First-principles data

According to PBEsol, HfNiSi2 [P4/mmm, no. 123] (keeping the TiNiSi2 lattice) has an average nearest-neighbor distance of 2.571 angstrom and an average distance from the Hf site to its 12 nearest neighbors of 2.603 angstrom.
At the r2SCAN+rVV10 level, In4Sb2STe8 [C2/m, no. 12] (keeping the Bi4Sb2STe8 lattice) shows an average nearest-neighbor distance of 2.870 angstrom and an average distance from the In site to its 6 nearest neighbors of 2.971 angstrom.
At the PBEsol level, ZnTiBr6 [R-3, no. 148] (keeping the ZnTiCl6 lattice) shows an average nearest-neighbor distance of 2.441 angstrom and an average distance from the Br site to its 2 nearest neighbors of 2.464 angstrom.
At the PBEsol level, a nanosheet of ferrous bromide (FeBr2) (+2% equibiaxial in-plane strain) shows an average nearest-neighbor distance of 2.588 angstrom, a thickness between the outermost atoms of 2.929 angstrom, a smallest first-neighbour distance of iron of 2.588 angstrom and a largest Fe–ligand distance in the first coordination shell of 2.588 angstrom.
At the PBE level, KBiTi2Se6 [P4/mmm, no. 123] (keeping the KBiHf2Se6 lattice) shows an average nearest-neighbor distance of 2.778 angstrom and an average distance from the Ti site to its 6 nearest neighbors of 2.634 angstrom.
At the PBE level, In3Sc3B2N8 [P3m1, no. 156] (keeping the In3Ga3B2N8 lattice) shows an average nearest-neighbor distance of 1.870 angstrom and an average distance from the Sc site to its 4 nearest neighbors of 2.017 angstrom.
According to PBEsol, Sn5S2Se2Te [Imm2, no. 44] ((010) plane strained biaxially by +1.5%, remaining dimensions unchanged) has an average nearest-neighbor distance of 2.884 angstrom, a smallest first-neighbour distance of tin of 2.810 angstrom and a largest Sn–ligand distance in the first coordination shell of 3.227 angstrom.
At the rev-vdW-DF2 level, Pb2SnO3 [P2_1/m, no. 11] (-3.6% strain along the [100] axis, no transverse cell relaxation) shows an average nearest-neighbor distance of 2.262 angstrom, a smallest first-neighbour distance of lead of 2.329 angstrom and a largest Pb–ligand distance in the first coordination shell of 2.370 angstrom.
At the PBE level, Co9Ag [Amm2] (on the lattice of Co9Cu) shows an average nearest-neighbor distance of 2.405 angstrom and an average distance from the Ag site to its 12 nearest neighbors of 2.549 angstrom.
According to PBEsol, Ge3C [P3m1, no. 156] (sheared by +3% between the [1-100] and [0001] axes) has an average nearest-neighbor distance of 2.114 angstrom, a smallest first-neighbour distance of germanium of 1.980 angstrom and a largest Ge–ligand distance in the first coordination shell of 2.455 angstrom.
At the r²SCAN level, orthorhombic molybdenum digermanide (+3% strain along the [001] axis, no transverse cell relaxation) shows an average nearest-neighbor distance of 2.623 angstrom, a smallest first-neighbour distance of germanium of 2.559 angstrom and a largest Ge–ligand distance in the first coordination shell of 3.118 angstrom.
At the r²SCAN level, ZnAl2O4 spinel [Fd-3m] (+2.4% biaxial strain in the (001) plane, other dimensions held) shows an average nearest-neighbor distance of 1.932 angstrom, a smallest first-neighbour distance of zinc of 1.988 angstrom and a largest Zn–ligand distance in the first coordination shell of 1.988 angstrom.